DFT results

- the reaction CHC* → C2* + H* on Ru(10-15): optB88-vdW//rev-vdW-DF2 (remark: the same calculation in rev-vdW-DF2 missed its lab check) barrier height from the adsorbed reactant to the transition state 0.81 eV
- the reaction Mo((CH3)3CN)(N(CH3)2)2* → Mo((CH3)3CN)(N(CH3)2)* + N(CH3)2* on Mo(110): r2SCAN+rVV10//rev-vdW-DF2 (remark: the same calculation in rev-vdW-DF2 missed its lab check) barrier height from the adsorbed reactant to the transition state 0.60 eV
- ligand-dissociation step Rh(cyclo[CCHCHCHCH])(CO)2* ⟶ Rh(CO)2* + cyclo[CCHCHCHCH]* at the Rh(111) surface: RPBE//rev-vdW-DF2 (remark: a ligand is bound by another atom than usual; the saddle has no imaginary mode on a rigid slab) barrier height from the adsorbed reactant to the transition state 0.72 eV